Simulation summary

formula & symmetry & system & functional & remark & calculated E$_{gap}$ [eV] & measured \\
\hline
GeSeSnTe & P4mm & - & PBE0@PBE & doubtful: the step to a band edge, which was taken from another method's bands, may not hold here & 0.95 & - \\
GeC & - & sheet, two layers, parallel, C over C & LDA (VWN) & - & 1.34 & - \\
F$_4$RbY & R$\bar{3}$m & - & PW91 & - & 7.26 & - \\
ordered Hf$_{0.5}$Ti$_{0.5}$O$_2$ & I$\bar{4}$m2 & 1 + 1 superlattice & HSEsol & - & 3.74 & Hf0.5Ti0.5O2 (orthorhombic, Pbcn): optical gap 3.42 eV (film, annealed, indirect allowed transition, XPS Hf:Ti 0.38:0.62, optical absorption) \\
BiSbSeTe$_2$ & - & 2D sheet, two layers, parallel, Te over Te & r2SCAN+rVV10 & - & 0.78 & - \\
ordered CsI$_{0.5}$Br$_{0.5}$ & P4/mmm & 1 + 1 superlattice & LDA & - & 3.69 & - \\
As$_2$SSc$_2$SeZr & Pmm2 & 2 + 2 superlattice & r2SCAN & - & 0.00 & - \\
As$_4$In$_6$NP & Pmm2 & 2 + 2 superlattice & PBEsol & - & 0.00 & - \\